Formula & Symmetry & Functional & Result \\
\hline
tetragonal NbNi$_{9}$Al$_{2}$ & #123 & DFT-r2SCAN & unscreened Drude plasma energy 2.52 eV; minimum Drude plasma frequency over polarization directions 2.16 eV; lowest plasmon frequency 17.77 eV; −Re(ε)/Im(ε) at a wavelength of 633 nm 0.28; opaque-surface solar absorptance α$_{sol}$ 35 %; daylight transmission at 10 nm thickness 16 % \\
tetragonal Y$_{2}$PdCu$_{4}$Ga$_{3}$ & #115 & DFT-r2SCAN & unscreened Drude plasma energy 5.00 eV; minimum Drude plasma frequency over polarization directions 3.51 eV; lowest plasmon frequency 13.91 eV; −Re(ε)/Im(ε) at a wavelength of 633 nm 1.4; opaque-surface solar absorptance α$_{sol}$ 29 %; daylight transmission at 10 nm thickness 45 % \\
La2Pt4GaAs3 & P-4m2 & DFT-r2SCAN & unscreened Drude plasma energy 4.07 eV; minimum Drude plasma frequency over polarization directions 3.43 eV; lowest plasmon frequency 13.43 eV; opaque-surface solar absorptance α$_{sol}$ 48 %; daylight transmission at 10 nm thickness 30 %; spectral width of the indefinite-permittivity range 0.00 eV \\
ScNi4P3 & P4/mmm & DFT-r2SCAN & unscreened Drude plasma energy 4.94 eV; minimum Drude plasma frequency over polarization directions 4.75 eV; lowest plasmon frequency 20.55 eV; opaque-surface solar absorptance α$_{sol}$ 46 %; daylight transmission at 10 nm thickness 30 %; spectral width of the indefinite-permittivity range 0.00 eV \\
hexagonal ZrWIr$_{6}$ & #187 & DFT-r2SCAN & unscreened Drude plasma energy 4.99 eV; minimum Drude plasma frequency over polarization directions 4.69 eV; opaque-surface solar absorptance α$_{sol}$ 41 %; daylight transmission at 10 nm thickness 12 %; spectral width of the indefinite-permittivity range 0.00 eV; mean imaginary dielectric constant ε₂ due to interband transitions at wavelengths of 800 to 2500 nm 32 \\
tetragonal BaMg$_{2}$AgSi & #107 & DFT-r2SCAN & unscreened Drude plasma energy 3.89 eV; minimum Drude plasma frequency over polarization directions 3.70 eV; lowest plasmon frequency 10.17 eV; opaque-surface solar absorptance α$_{sol}$ 48 %; daylight transmission at 10 nm thickness 22 %; spectral width of the indefinite-permittivity range 0.00 eV \\
rhombohedral LaCoNi$_{2}$ & #160 & DFT-r2SCAN & unscreened Drude plasma energy 3.49 eV; minimum Drude plasma frequency over polarization directions 2.17 eV; lowest plasmon frequency 9.01 eV; −Re(ε)/Im(ε) at a wavelength of 633 nm 0.06; opaque-surface solar absorptance α$_{sol}$ 39 %; daylight transmission at 10 nm thickness 25 % \\
Sc4Ni3C5 & C2/m & DFT-r2SCAN & unscreened Drude plasma energy 2.30 eV; minimum Drude plasma frequency over polarization directions 1.65 eV; lowest plasmon frequency 14.15 eV; opaque-surface solar absorptance α$_{sol}$ 50 %; daylight transmission at 10 nm thickness 38 %; spectral width of the indefinite-permittivity range 0.00 eV \\
HfZr3As2P2 & P3m1 & DFT-r2SCAN & unscreened Drude plasma energy 3.03 eV; minimum Drude plasma frequency over polarization directions 2.35 eV; lowest plasmon frequency 18.93 eV; opaque-surface solar absorptance α$_{sol}$ 46 %; daylight transmission at 10 nm thickness 26 %; spectral width of the indefinite-permittivity range 0.00 eV \\
FeCr2IrO8 & Cmmm & r²SCAN+U & unscreened Drude plasma energy 2.36 eV; minimum Drude plasma frequency over polarization directions 2.06 eV; lowest plasmon frequency 9.64 eV; opaque-surface solar absorptance α$_{sol}$ 66 %; daylight transmission at 10 nm thickness 67 %; spectral width of the indefinite-permittivity range 0.00 eV \\
tetragonal LaRu$_{2}$Sn$_{2}$B & #123 & DFT-r2SCAN & unscreened Drude plasma energy 3.69 eV; minimum Drude plasma frequency over polarization directions 3.24 eV; lowest plasmon frequency 8.88 eV; opaque-surface solar absorptance α$_{sol}$ 52 %; daylight transmission at 10 nm thickness 34 %; spectral width of the indefinite-permittivity range 0.00 eV \\
trigonal La$_{3}$Se$_{2}$S & #164 & r²SCAN+rVV10 & unscreened Drude plasma energy 4.89 eV; lowest plasmon frequency 11.58 eV; −Re(ε)/Im(ε) at a wavelength of 633 nm 0.90; opaque-surface solar absorptance α$_{sol}$ 41 %; daylight transmission at 10 nm thickness 73 %; spectral width of the indefinite-permittivity range 0.00 eV \\
orthorhombic ZrAuZnGa & #47 & DFT-r2SCAN & unscreened Drude plasma energy 5.24 eV; minimum Drude plasma frequency over polarization directions 4.98 eV; lowest plasmon frequency 14.30 eV; opaque-surface solar absorptance α$_{sol}$ 44 %; daylight transmission at 10 nm thickness 31 %; spectral width of the indefinite-permittivity range 0.00 eV \\
tetragonal Ti$_{3}$Mn$_{2}$Al & #123 & DFT-r2SCAN & unscreened Drude plasma energy 3.16 eV; minimum Drude plasma frequency over polarization directions 1.91 eV; lowest plasmon frequency 16.38 eV; opaque-surface solar absorptance α$_{sol}$ 43 %; daylight transmission at 10 nm thickness 10 %; spectral width of the indefinite-permittivity range 0.04 eV \\
orthorhombic YCu$_{2}$In & #51 & DFT-r2SCAN & unscreened Drude plasma energy 3.97 eV; minimum Drude plasma frequency over polarization directions 3.32 eV; lowest plasmon frequency 12.65 eV; −Re(ε)/Im(ε) at a wavelength of 633 nm 0.19; opaque-surface solar absorptance α$_{sol}$ 40 %; daylight transmission at 10 nm thickness 27 % \\
tetragonal Ni$_{2}$CuZn$_{4}$ & #139 & DFT-r2SCAN & unscreened Drude plasma energy 5.69 eV; minimum Drude plasma frequency over polarization directions 4.32 eV; lowest plasmon frequency 13.26 eV; −Re(ε)/Im(ε) at a wavelength of 633 nm 0.30; opaque-surface solar absorptance α$_{sol}$ 32 %; daylight transmission at 10 nm thickness 29 % \\